Computed values

[DFT (PBEsol)] Sc5HfN4 in C2/m: near-Fermi-level density of states (DOS, window half-width ≈ 0.2 eV) = 0.386 states/eV per atom
[DFT (PBEsol)] VRuIrGa (110) surface in F-43m, t_film = 8.5 Å: near-Fermi-level density of states (DOS, window half-width ≈ 0.2 eV) = 0.683 states/eV per atom, maximum local spin moment = 0.000 μ_B
[r²SCAN+SOC] HfPd₂Au in P4/mmm: near-Fermi-level density of states (DOS, window half-width ≈ 0.2 eV) = 0.319 states/eV per atom, average Fermi velocity = 6.293 10⁵ m/s
[WC] Ti₂PtSi₂ (100) surface in P4/mbm, t_film = 6.2 Å: near-Fermi-level density of states (DOS, window half-width ≈ 0.2 eV) = 0.762 states/eV per atom
[HISS] Au₂Ag₇Ga₂ (010) surface in C2/m, t_film = 8.0 Å (remark: doubtful): near-Fermi-level density of states (DOS, window half-width ≈ 0.2 eV) = 0.279 states/eV per atom
[DFT (r2SCAN)] Ca₂Pd₆Ga (001) surface in C2/m, t_film = 11.7 Å: near-Fermi-level density of states (DOS, window half-width ≈ 0.2 eV) = 0.330 states/eV per atom
[DFT (r2SCAN)] RhCo₄ (10-11) surface in R-3m, t_film = 6.6 Å: near-Fermi-level density of states (DOS, window half-width ≈ 0.2 eV) = 0.882 states/eV per atom, DOS spin polarization near EF = -57.88 %, maximum local spin moment = 2.171 μ_B
[r²SCAN+SOC] perovskite GdTiO₃ (001) surface, t_film = 8.0 Å (remark: doubtful: the cells may be in different spin or electronic states, so their differences needn't come from the stated change): near-Fermi-level density of states (DOS, window half-width ≈ 0.2 eV) = 0.253 states/eV per atom
[DFT (PBEsol)] Ti₆NiAs₂, slab model of the (10-10) surface, thickness: approx. 12 Å, indexing: ordered cell, substitution: Nb for outermost Ti: near-Fermi-level density of states (DOS, window half-width ≈ 0.2 eV) = 1.087 states/eV per atom
[r²SCAN+D3(BJ)] YScSi (100) surface in I4/mmm, t_film = 4.2 Å: near-Fermi-level density of states (DOS, window half-width ≈ 0.2 eV) = 1.273 states/eV per atom
[rev-vdW-DF2] CaY₂Ru, slab model of the (110) surface, thickness: approx. 10 Å, indexing: ordered cell, substitution: Mg for outermost Ca: near-Fermi-level density of states (DOS, window half-width ≈ 0.2 eV) = 0.891 states/eV per atom
[hybrid DFT (HSE06)] MnFe₄PtNi₄ in P4mm: near-Fermi-level density of states (DOS, window half-width ≈ 0.2 eV) = 0.434 states/eV per atom, DOS spin polarization near EF = -47.53 %, maximum local spin moment = 3.878 μ_B
[DFT (PBEsol)] Hf4BiAsP2 in P-6m2, (11-20) surface, 5.6 Å film: near-Fermi-level density of states (DOS, window half-width ≈ 0.2 eV) = 0.414 states/eV per atom
[r²SCAN+SOC] SrMg₂InSn (100) surface in I4mm, t_film = 11.7 Å: near-Fermi-level density of states (DOS, window half-width ≈ 0.2 eV) = 0.277 states/eV per atom
[hybrid DFT (HSE06)] SnSi₃C in Imm2: near-Fermi-level density of states (DOS, window half-width ≈ 0.2 eV) = 0.031 states/eV per atom
[DFT (r2SCAN)] MgSnP in P4/nmm, (100) surface, 4.4 Å film (remark: doubtful): near-Fermi-level density of states (DOS, window half-width ≈ 0.2 eV) = 0.200 states/eV per atom